crystal; space group; method; resistivity times mean free path along worst axis [×10⁻¹⁶ Ω m²]
RuNi₃Ca₂P₄; #115; r²SCAN; 58.5
Cu₁₁Y₃; #71; r²SCAN; 20.0
ZnMn₂V; #123; r²SCAN; 785
Ni₃As₂Se₂; #12; r²SCAN; 21.0
IrNb₄Ta₅; #123; r²SCAN; 14.1
PbCuTb; #186; r²SCAN; 134
Mg₃CaSr₃; #65; r²SCAN; 22.2
Sc2PdZn; P4/mmm; r²SCAN; 12.7